Calculated properties

1. BInSb<sub>2</sub> (space group Pmma, #51): LDA (VWN) near-Fermi-level density of states (DOS, window half-width ≈ 0.2 eV) 0.320 states/eV per atom
2. PtRuNi2Si4 (space group Pm): PBE near-Fermi-level density of states (DOS, window half-width ≈ 0.2 eV) 0.302 states/eV per atom